First-principles data

atomic H adsorbed on GaN(0001), with three F for every four top Ga atoms, 0.95/nm² coverage | r2SCAN+rVV10 (remark: not checked against measurements; distant slab atoms move, so it may depend on the cell's size; the slab has an unscreened polarization field; a bond of the surface opens) | E_ads (negative for stable adsorption) -1.74 eV | ΔE_ads relative to ½ H2(g) 0.60 eV
SiH2(NEt2)2 adsorbed on β-Si3N4(0001) with 6.0 F and 6.0 NH per nm², molecularly adsorbed at 0.67 per nm² | ωB97M-V//r2SCAN+rVV10 (remark: not checked against measurements) | E_ads (negative for stable adsorption) -0.83 eV
HfCl4 adsorbed on amorphous SiO2 with 4.1 Si-CH3 per nm², coverage 0.69 per nm², intact | RPA+rSE@PBEsol//r2SCAN+rVV10 (remark: not checked against measurements; one small patch, and a learned potential made the glass; at best metastable, as a reacted form is lower in r2SCAN+rVV10) | E_ads (negative for stable adsorption) -0.97 eV
CoCp2 adsorbed on fluorinated monoclinic HfO2(-111), with 18.3 F per nm², molecularly adsorbed at 0.76 per nm² | rev-vdW-DF2//r2SCAN+rVV10 (remark: not checked against measurements; the surface is metastable, as it has a lower form; a bond of the surface opens) | E_ads (negative for stable adsorption) -1.01 eV
HNEt2 adsorbed on bare Si(100), with buckled dimers (p(2×2)), molecularly adsorbed at 0.85 per nm² | HSE06-D3//r2SCAN+rVV10 (remark: the same calculation in r2SCAN+rVV10 missed its lab check) | E_ads (negative for stable adsorption) -2.10 eV
Hf(NEtMe)4 adsorbed on fluorinated α-Al2O3(0001), with 15.3 bridging F per nm², molecularly adsorbed at 0.73 per nm² | RPBE-D3//r2SCAN+rVV10 (remark: not checked against measurements) | E_ads (negative for stable adsorption) -0.77 eV
H2S adsorbed on hydroxylated wurtzite ZnO(0001) with 5.6 bridging OH per nm², molecularly adsorbed at 0.92 per nm² | rev-vdW-DF2//r2SCAN+rVV10 (remark: not checked against measurements; the slab has an unscreened polarization field; at best metastable, as a reacted form is lower in r2SCAN+rVV10; a bond of the surface opens) | E_ads (negative for stable adsorption) -0.43 eV
cyclo[CH2CH2CH2CH2CH2]/MoSi2(10-11) (hexagonal, Si termination) | optB88-vdW//rev-vdW-DF2 (remark: the same calculation in rev-vdW-DF2 missed its lab check) | adsorption energy (negative values indicate binding) -0.53 eV | formation energy relative to CH4(g) and H2(g) 2.95 eV
SiF4 on Si0.5Ge0.5(100)-(2×1):Cl, one Cl on every dimer atom, molecularly adsorbed at 0.82 per nm² | ωB97M-V//r2SCAN+rVV10 (remark: not checked against measurements; one random arrangement of the alloy) | E_ads (negative for stable adsorption) -0.18 eV
Ru(10-15) with adsorbed CH3C(CH2)OH | rev-vdW-DF2 (remark: this method missed its lab check) | adsorption energy (negative values indicate binding) -1.94 eV | E_f [CH4(g)/H2O(g)/H2(g) reference] 1.40 eV
Mo(321) with adsorbed CH3NCH2 | RPBE//rev-vdW-DF2 (remark: the same calculation in rev-vdW-DF2 missed its lab check) | adsorption energy (negative values indicate binding) -1.71 eV | E_f [CH4(g)/NH3(g)/H2(g) reference] 1.61 eV
atomic I adsorbed on Al-terminated θ-CuAl2(001) | optB88-vdW//rev-vdW-DF2 (remark: the same calculation in rev-vdW-DF2 missed its lab check) | adsorption energy (negative values indicate binding) -2.83 eV | formation energy relative to HI(g) and H2(g) -1.75 eV
(CH3)2NNH2 on N-precovered Rh(111) (6.0 N/nm²), lateral cell area: 1.01 nm² | rev-vdW-DF2 (remark: this method missed its lab check on clean surfaces; the layer has a lower arrangement that the search missed) | adsorption energy (negative values indicate binding) -1.74 eV | weakening of adsorption relative to the clean surface (positive if weaker) -0.04 eV
Cu(111) with adsorbed N(CH3)3 | RPBE//rev-vdW-DF2 (remark: the same calculation in rev-vdW-DF2 missed its lab check) | adsorption energy (negative values indicate binding) 0.18 eV | E_f [CH4(g)/NH3(g)/H2(g) reference] 3.34 eV
SiCl3N(C(CH3)(NCH3))(CH3) adsorbed on Ni/Si-terminated NiSi(111) | optB88-vdW//rev-vdW-DF2 (remark: the same calculation in rev-vdW-DF2 missed its lab check; a lower, chelated state may have been missed) | adsorption energy (negative values indicate binding) -1.35 eV | ΔEf (references: CH4(g), NH3(g), SiH4(g), HCl(g), H2(g)) -0.05 eV
benzene adsorbed on 4H-SiC(0001), with one OH on each top Si atom, molecularly adsorbed at 1.02 per nm² | rev-vdW-DF2//r2SCAN+rVV10 (remark: not checked against measurements; an idealized termination) | E_ads (negative for stable adsorption) -0.38 eV
SiH3(NEt2) adsorbed on bare Co(0001), coverage 1.19 per nm², intact | r2SCAN+rVV10 (remark: this method missed its lab check; partly dissociated, with a bond stretched by over 18%; at best metastable, as a reacted form is lower in r2SCAN+rVV10) | E_ads (negative for stable adsorption) -2.50 eV
AlCl3 adsorbed on TiN(111), with a full layer of F in the places of the next N, coverage 1.08 per nm², intact | rev-vdW-DF2 (remark: not checked against measurements; an idealized termination; counts from the monomer, though the vapour can be largely dimers; at best metastable, as a reacted form is lower in r2SCAN+rVV10) | E_ads (negative for stable adsorption) -0.57 eV
Pt(MeCp)Me3 adsorbed on bare β-Ga2O3(010), coverage 0.73 per nm², intact | HSE06-D3//r2SCAN+rVV10 (remark: not checked against measurements; partly dissociated, with a bond stretched by over 18%; the surface is metastable, as it has a lower form) | E_ads (negative for stable adsorption) -1.67 eV
C2H6 adsorbed on hydroxylated anatase TiO2(001), with 4.7 terminal OH per nm², coverage 0.78 per nm², intact | ωB97M-V//r2SCAN+rVV10 (remark: not checked against measurements; the real surface's reconstruction is left out) | E_ads (negative for stable adsorption) -0.28 eV
WF6 adsorbed on bare hexagonal La2O3(0001), coverage 0.83 per nm², intact | HSE06-D3//r2SCAN+rVV10 (remark: not checked against measurements; a bond of the surface opens) | E_ads (negative for stable adsorption) -2.89 eV
SiH4 precursor or reactant on an unpassivated monoclinic ZrO2(-111) surface, molecularly adsorbed at 0.75 per nm² | ωB97M-V//r2SCAN+rVV10 (remark: not checked against measurements; at best metastable, as a reacted form is lower in r2SCAN+rVV10) | E_ads (negative for stable adsorption) -0.71 eV
RuO4 adsorbed on amorphous InGaZnO4 with 6.9 OH per nm², coverage 0.86 per nm², intact | RPBE-D3//r2SCAN+rVV10 (remark: not checked against measurements; one small patch, and a learned potential made the glass; the surface is metastable, as it has a lower form) | E_ads (negative for stable adsorption) -0.67 eV